First-principles data

Fe1 Ni1 Pt2 (#10) by LDA => net spin moment 1.06 μB/atom
Cu4 Nb1 P4 V4 (#87) by PBE => net spin moment 0.00 μB/atom
Ba2PrSbO6 (Fm-3m), +0.8% biaxial strain in the (110) plane by PBEsol => net spin moment 0.20 μB/atom
RhCo (R-3m) by PBE => net spin moment 1.13 μB/atom
B27 FeB by LDA => net spin moment 0.55 μB/atom [experiment: saturation moment per atom = 0.56 μB (FeB type, bulk magnetic measurements)]
Li2Ni2SnO6 (Cmce) by r2SCAN => net spin moment 0.18 μB/atom
Eu1 Pt1 Y1 (#62) by PBE+U => net spin moment 2.52 μB/atom
LuNi3Si7 (R-3c) by PBE => net spin moment 0.00 μB/atom